Simulation summary

* MgCaSrPAs [Cmc21, No. 36], biaxial ε∥ = +2.4%, (100) plane: mBEEF mh* (harmonic average over directions) 0.525 m0, mean in-plane stress σ∥ (positive = tensile) 2.064 GPa
* SrGa2P2 [P63/mmc]: PET-OMAD-S+D3(BJ) (machine-learned potential) (remark: without LO-TO splitting) highest-frequency Γ mode without LO–TO splitting 326 cm⁻¹
* ordered PbZr0.5Hf0.5O3 [P4mm, No. 99]: DFT (LDA) cell volume per atom 13.8 Å³/atom
* Ca4H6BrCl [C2/m, No. 12], [010] axis strained uniaxially by +1.5%: SevenNet-0 (machine-learned potential) energy difference ΔE with respect to the unstrained lattice 0.462 meV per atom, uniaxial stress (tension positive) 0.634 GPa